DFT results

Compound & Space group & Case & Functional & Remark & Result \\
\hline
TiNi4P2 & P42/mnm & - & HSE06 hybrid DFT & - & density of states within about 0.4 eV of the Fermi level 0.530 states/eV per atom \\
MnBiS2Br (100) surface & C2/m & 18.7 Å slab & HSE06 hybrid DFT & not the ground state & largest spin moment on one atom 4.630 μB \\
La2Pt6Zn (0001) surface & P-3m1 & 12.1 Å slab & BEEF-vdW & - & density of states within about 0.2 eV of the Fermi level 0.256 states/eV per atom \\
ordered In0.75Al0.25P0.5As0.5 & C2 & neutral In interstitial (In_{i}), 32-atom host supercell, chemical potentials taken from the elemental phases & PET-OMat-S (machine-learned potential) & - & formation energy 2.86 eV \\
Pd2AgCu5 & I4/mmm & neutral missing Pd atom (VPd), 32-site supercell & r2SCAN+D3(BJ)-ATM & - & density of states within about 0.4 eV of the Fermi level 0.309 states/eV per atom \\
Sc5Al3 & C2/m & Zn substituting for Al (next to 12 Sc), 1 in 12 & HISS & - & density of states within about 0.4 eV of the Fermi level 0.564 states/eV per atom \\
CaCu2P2 & P4/nmm & - & SCAN & - & density of states within about 0.4 eV of the Fermi level 0.291 states/eV per atom \\
K2PdSe2 & Cmc21 & - & r2SCAN meta-GGA & - & bulk modulus 31 GPa \\
ZrSn3S7Se & Pm & atomically thin sheet, 2-layer & HLE17 & - & electron effective mass 0.44 electron masses \\
Hf2Co4Ga3 & C2/m & - & HSE06 hybrid DFT & - & magnetic moment 0.51 μB per atom \\
Zn2SnO4 (110) surface & Cmmm & 4.8 Å slab & DFT-LDA & - & surface energy 0.79 J/m² \\
CsCl-type PdAl & - & - & r2SCAN meta-GGA & - & density of states within about 0.4 eV of the Fermi level 0.323 states/eV per atom \\
Zr2Ti3NbN6 & P3m1 & neutral Nb on the Zr site (NbZr) (site 2 of 2), 48-site supercell & MS0 & doubtful: the cells may differ in a second way, such as a distortion that only some of them made, so their differences needn't come from the stated change & density of states within about 0.4 eV of the Fermi level 0.378 states/eV per atom \\
SrSc2FeO6 & R-3 & Ru substituting for Fe, 1 in 4 & r2SCAN meta-GGA & doubtful: two programs disagree under PBEsol & substitution energy -0.56 eV \\
Pt2CuGa & I4/mmm & (100) surface, 6.0 Å film & HSE06 hybrid DFT & - & calculated band gap 0.00 eV \\
TiAl3 & C2/m & Sc substitutional on Ti (ScTi), 1 in every 9 substituted & r2SCAN meta-GGA & - & density of states within about 0.4 eV of the Fermi level 0.502 states/eV per atom \\